First-principles data

Within PBE0-D3(BJ), gaseous [GaCl2(OAc)]2 is found to have a r(M···M) between the two central atoms of 4.142 Å.